Q: What does DFT-r2SCAN give for the (001) surface of filled β-Mn-type Mo3Pd2N (6.8-Å-thick slab)?
A: The WF is 4.35 eV.

Task: estimate the DFT-r2SCAN result for the (110) surface of PdAgZn2 (P4/mmm) (4.0-Å-thick slab).
Answer: WF 4.49 eV

Task: estimate the DFT-PBEsol result for a (10-10) thin film of ScZr8 (thickness ≈ 7 Å, indexed as {11-20} in the underlying hexagonal cell, Hf substituted for the outermost Zr).
Answer: calculated band gap 0.00 eV

Task: estimate the PET-OMat-S (machine-learned potential) result for Sc2Ag2Al (Cmmm).
Answer: bulk elastic modulus 78 GPa

Q: What does vdW-DF2 give for YNi2CuGa4 (R-3m) (remark: doubtful: it includes the strain energy of another functional's geometry)?
A: The heat of formation is -0.18 eV per atom.

Task: estimate the DFT-r2SCAN result for Zn4STe3 (I-42m).
Answer: average volume per atom 26.0 Å3/atom

Task: estimate the HISS result for La4CoBi2 (I4/mmm).
Answer: average DOS within approximately ±0.2 eV of the Fermi level 0.596 states/eV per atom

Q: What does DFT-HSE06 give for C_As (site 1 of 3) in Al7P4As3 (Cm) (substituted fraction x = 1/6)?
A: The calculated max. energy gap near E_F is 1.750 eV and the calculated ε(lowest unoccupied) − ε(highest occupied) is 0.000 eV.

Q: What does mBEEF give for FeIr6Pt (P4/mmm)?
A: The average DOS within approximately ±0.4 eV of the Fermi level is 1.066 states/eV per atom, the degree of spin polarisation around E_F is 14.76 % and the largest on-site spin moment is 3.192 Bohr magnetons.

Task: estimate the DFT-r2SCAN result for Ge_As in Sr2As (I4/mmm) (substituted fraction x = 1/10).
Answer: calculated ε(lowest unoccupied) − ε(highest occupied) 0.000 eV

Task: estimate the DFT-HSE06 result for WTi3Mo2C6 (C2/m).
Answer: average DOS within approximately ±0.4 eV of the Fermi level 0.245 states/eV per atom

Q: What does PET-MAD-S 1.6 (machine-learned potential) give for Ag substituting for Cu (site 1 of 2) in NiCu6Zn (P4/mmm) (1 in 24)?
A: The energy of substitution is 0.55 eV.

Task: estimate the DFT-PBEsol result for V_S× (site 6 of 6) in a sheet of TaSn3S6Se2 (36-atom supercell, referenced to the pure elements).
Answer: energy of formation 1.90 eV

Task: estimate the N12 result for the (100) surface of MgZn2WN4 (I-42m) (4.7 Å film) (remark: doubtful: it includes the strain energy of another functional's geometry).
Answer: surface energy σ 2.04 J/m^2

Q: What does DFT-HSE06 give for Pb_In in Cu5In (P-62m) (substituted fraction x = 1/6)?
A: The average DOS within approximately ±0.4 eV of the Fermi level is 0.249 states/eV per atom.

Q: What does DFT-HSE06 give for V_Sr× (10-fold site) in Sr3Cr2O8 (C2) (26-atom supercell, referenced to the pure elements) (remark: doubtful: it includes the strain energy of another functional's geometry)?
A: The energy of formation is 5.81 eV.

Q: What does PBEsol+DMFT give for FeRh4CuGa2 (P4/mmm)?
A: The largest long-lived d-shell local moment in the paramagnetic state is 2.981 Bohr magnetons and the instantaneous d-shell moment (maximum over sites) is 3.115 Bohr magnetons.

Q: What does DFT-PBEsol give for BaCrO4 (I4_1/a)?
A: The heat of formation is -2.46 eV per atom.
Measurements on BaCrO4 (Pnma) find a formation enthalpy of -348.8 kcal/mol (298 K).

Q: What does vdW-DF-cx give for the (110) surface of W3Cr (Fm-3m) (8.7-Å-thick slab)?
A: The WF is 4.62 eV.

Q: What does DSH give for As_O (3-fold site) in orthorhombic perovskite LaInO3 (substituted fraction x = 1/24)?
A: The calculated ε(lowest unoccupied) − ε(highest occupied) is 2.148 eV, the net magnetic moment of the simulation cell (spin only) is 1 Bohr magnetons and the largest on-site spin moment is 0.437 Bohr magnetons.

Task: estimate the DFT-HSE06 result for the (101) surface of Mg4HfAg5 (P4/mmm) (9.4-Å-thick slab).
Answer: average DOS within approximately ±0.2 eV of the Fermi level 0.387 states/eV per atom

Q: What does BEEF-vdW give for N_i× in Ti4SiN2 (Cmcm) (42-atom supercell, referenced to the pure elements) (remark: doubtful: it includes the strain energy of another functional's geometry)?
A: The energy of formation is -0.23 eV.

Task: estimate the DFT-r2SCAN result for In_Al (next to 6 Ca and 3 Mg) in CaMgAl (P-62m) (substituted fraction x = 1/9).
Answer: average DOS within approximately ±0.4 eV of the Fermi level 0.482 states/eV per atom

Q: What does DFT-HSE06 give for the (100) surface of YNiP2 (I-4m2) (9.4-Å-thick slab) (remark: doubtful: it includes the strain energy of another functional's geometry)?
A: The surface energy σ is 1.68 J/m^2.

Task: estimate the HSE12 result for the (110) surface of Ni4ZnAl3 (P4/mmm) (4.0-Å-thick slab) (remark: doubtful).
Answer: average DOS within approximately ±0.2 eV of the Fermi level 0.425 states/eV per atom

Task: estimate the DFT-HSE06 result for the (100) surface of YPd3Au4 (I4/mmm) (6.1-Å-thick slab) (remark: doubtful).
Answer: average DOS within approximately ±0.2 eV of the Fermi level 0.262 states/eV per atom

Task: estimate the DFT-PBEsol result for Si_Ga (site 2 of 4) in InGa4AlP6 (Pmm2) (substituted fraction x = 1/8).
Answer: energy of substitution 1.24 eV

Q: What does MACE-MPA-0 (machine-learned potential) give for ScZrTi2P2 (I4mm)?
A: The arithmetic mean of the Voigt and Reuss shear moduli is 79.67 GPa, the Hill Young's modulus E_H is 201.3 GPa, the second-order elastic constant C11 is 203.1 GPa, the second-order elastic constant C12 is 115.2 GPa, the second-order elastic constant C13 is 91.45 GPa and the second-order elastic constant C33 is 276.9 GPa.

Q: What does SevenNet-0 (machine-learned potential) give for Mg3Se2Te (Cm)?
A: The second-order elastic constant C44 is 12.83 GPa, the ν_VRH is 0.327, the longitudinal wave speed c_L in a polycrystal is 4.235 km/s, the v_t (polycrystal) is 2.148 km/s and the Debye characteristic temperature from elastic data is 232.7 K.

Task: estimate the EAM (force field) result for Ti2Fe2Co7Au (Pm) (long dopant–dopant distance).
Answer: binding energy E_b of the defect pair (negative for attraction) -0.094 eV

Q: What does DFT-HSE06 give for a neutral Ba vacancy (site 1 of 2) in Ba2NH (R3m) (28-atom cell)?
A: The calculated max. energy gap near E_F is 1.215 eV, the calculated ε(lowest unoccupied) − ε(highest occupied) is 0.713 eV, the net magnetic moment of the simulation cell (spin only) is 2 Bohr magnetons and the largest on-site spin moment is 0.451 Bohr magnetons.

Q: What does DFT-HSE06 give for the (10-11) surface of Ti2Pd2Sn (R-3m) (11.1 Å film)?
A: The average DOS within approximately ±0.2 eV of the Fermi level is 0.290 states/eV per atom, the degree of spin polarisation around E_F is 59.27 % and the largest on-site spin moment is 1.421 Bohr magnetons.